Computed values

When the band of the N-C stretch of CH2 bonded to C and N (mixed with the N-C stretch of CH3 bonded to N; skeletal bend at Hf bonded to five N; one mode per cell) at the reacting site after the step N-H* + Hf(NEtMe)4 → N-Hf(NEtMe)3* + HNEtMe on AlN(10-10) passivated with one NH₂ group on every outermost Al and one H atom on every outermost N (0.9 nm² cell) is calculated with r2SCAN+rVV10 (remark: noisy force constants; the product may have lower forms), the harmonic wavenumber is 1168 cm-1. When interstitial Fe in diamond cubic Si (Fd-3m) (charge +1, spin 3/2, about C3v symmetry) is calculated with DD-PBE0 on HSE06 geometries, the net spin on all the Fe atoms is 2.52 electrons and the net spin on all the Si atoms is 0.48 electrons. When LuNi2Si2 (I4/mmm) is calculated with PBEsol + Boltzmann transport (remark: the same calculation in r2SCAN missed its lab check), the phonon-limited resistivity at 295 K (along a) is 19.9 μΩ cm, the phonon-limited resistivity at 295 K (along c) is 11.1 μΩ cm and the phonon-limited resistivity at 295 K (averaged over directions) is 15.7 μΩ cm. When the isolated neutral Au–Hg diatomic system (lowest electronic state found, classical scattering by the repulsive part of the potential, by centre-of-mass energy) is calculated with scalar-relativistic ωB97M-V (remark: not checked against measurements), the momentum-transfer cross section (at 100 eV) is 6.15 Å², the momentum-transfer cross section (at 300 eV) is 4.06 Å², the momentum-transfer cross section (at 1000 eV) is 2.38 Å² and the momentum-transfer cross section (at 3000 eV) is 1.38 Å². When half-Heusler CuMgSn (r2SCAN structure) is calculated with PBEsol + Boltzmann transport with a constant relaxation time (remark: the same calculation in r2SCAN missed its lab check on Hall coefficients for a constant mean free path), the ordinary weak-field Hall coefficient at 295 K (negative if electron-like) is 1.80 ×10⁻¹⁰ m³/C. We ran detailed balance with unit sticking on r2SCAN+rVV10//rev-vdW-DF2 on SiF₄ on Co/Si-terminated CoSi(100) (remark: the same calculation in rev-vdW-DF2 missed its lab check on binding energies; the slab's lower magnetic state isn't used) and found that its log10 of the desorption rate constant in s⁻¹ (200 °C) is 11.8, its log10 of the desorption rate constant in s⁻¹ (300 °C) is 12.2 and its log10 of the desorption rate constant in s⁻¹ (400 °C) is 12.5. When a freestanding 1.91 nm thick membrane with (100) surface orientation, made of titanium nitride (TiN) (Fm-3m) (9 atomic layers, 300 K, current along [001]) is calculated with PBEsol on rescaled r2SCAN geometries (remark: not checked against measurements), the ballistic conductance per width (Fermi level shifted by -0.2 eV) is 24.8 G₀/nm, the ballistic conductance per width (Fermi level shifted by -0.1 eV) is 26.1 G₀/nm, the ballistic conductance per width (Fermi level shifted by +0.1 eV) is 27.4 G₀/nm and the ballistic conductance per width (Fermi level shifted by +0.2 eV) is 28.7 G₀/nm. We ran r²SCAN on a Ga atom (bonded to 5 O; 3.95 Å from the defect) at interstitial H (charge -1; as a hydroxyl; nearest metals Zn at 2.6 Å, Ga at 2.6 Å, Ga at 2.7 Å, In at 3.3 Å and In at 3.3 Å) in amorphous multicomponent oxide with In, Ga and Zn cations in a mole ratio of 1:3:2 (remark: such values missed their lab check; a learned potential made the glass; metals trap two of the electrons, and in HSE06 such forms are almost never as stable as charge +1) and found that its quadrupole coupling C_Q of ⁷¹Ga is 12.4 MHz and its field-gradient asymmetry η is 0.78. When a C atom (in a molecule with no bond to the surface; bonded to 4 C; one of 2 alike) of intact adsorbed 2,2,6,6-tetramethyl-3,5-heptanedione (enol) on α-cristobalite SiO₂(101) with 4.9 Q³ silanols/nm² (coverage 0.61 per nm²) is calculated with r2SCAN ΔSCF on r2SCAN+rVV10 geometries (remark: not checked against measurements), the core-level C 1s binding-energy shift (relative to C bonded to 4 C in gaseous Hthd, 1.53, 1.53, 1.54 and 1.54 Å from its heavy neighbours) is 0.32 eV, the initial-state part of the C 1s shift (relative to C bonded to 4 C in gaseous Hthd, 1.53, 1.53, 1.54 and 1.54 Å from its heavy neighbours) is 0.88 eV and the final-state (screening) part of the C 1s shift (relative to C bonded to 4 C in gaseous Hthd, 1.53, 1.53, 1.54 and 1.54 Å from its heavy neighbours) is -0.56 eV. When Re on Si's site in zinc-blende SiGe (F-43m) (an ordered alloy, net spin 1 μB at charge 0 and 0 μB at charge -1) is calculated with HSE (remark: such barriers missed their lab check, and real ones can be far lower), the classical capture barrier from the configuration-coordinate curves (electron capture at charge 0) is 1.64 eV, the Marcus capture barrier (electron capture at charge 0) is 1.84 eV and the Marcus capture barrier (hole capture at charge -1) is 0.81 eV. When an F atom (in F3S; bonded to S; F-S 1.59 Å; one of 2 alike) of reacted SF6 (split into F3S (on Si) and 3 × F (on Ti)) on bare, unpassivated (001) surface of the C54 polymorph of TiSi₂ (coverage 0.64 per nm²) is calculated with r2SCAN+rVV10 (remark: the thin slab distorts; the surface is metastable, as it has a lower form; other products may be lower), the height above the adsorbate-free surface's top heavy atom is 2.8 Å. When CH₃C(CH)N(ads) on hex. MoSi₂(10-11) (Si-term.) is calculated with rev-vdW-DF2 (remark: this method missed its lab check), the formation energy (against CH4(g), NH3(g) and H2(g)) is 2.21 eV. We ran r²SCAN on wurtzite-structure GaN with 12.5% cation-site occupancy by silicon and 4.17% charge-compensating metal-site vacancies (stress-free, one quasi-random Ga40Si6N48 cell) (remark: not checked against measurements) and found that its electromechanical coupling kt² is 1.6 %. We ran detailed balance with unit sticking on RPBE//rev-vdW-DF2 on CH3CCH adsorbed on Mo/N-terminated β-Mo2N(001) (remark: the same calculation in rev-vdW-DF2 missed its lab check on binding energies) and found that its log10 of the desorption rate constant in s⁻¹ (200 °C) is 0.7, its log10 of the desorption rate constant in s⁻¹ (300 °C) is 3.7 and its log10 of the desorption rate constant in s⁻¹ (400 °C) is 5.8. When the transition state of the gas-phase abstraction Pt(CH3)3Cp + H → Pt(CH2)(CH3)2Cp + H2 (doublet path) is calculated with ωB97X-D3(BJ), the magnitude of the imaginary frequency is 1453 cm-1, the total Hirshfeld charge on the first reactant's atoms is 0.06 e and the net spin population on the first reactant's atoms is 0.59. When Hf₀.₅Zr₀.₅O₂ in the tetragonal P42/nmc structure with Zn replacing 3.12% of the cations, charge-balanced by vacancies on 1.56% of the O sites (clamped to the polar phase's (001) plane at -2% biaxial strain, in its own lowest orientation, one quasi-random Zr16Hf15ZnO63 cell) is calculated with r2SCAN+rVV10, the volume per cation site is 33.01 Å³ and the mean in-plane stress (positive if tensile) is -3.5 GPa.